Calculated properties

Formula  Symmetry  Functional  Volume [Å³ per atom]
triclinic Ag₂TeS  P1  r2SCAN+rVV10  23.6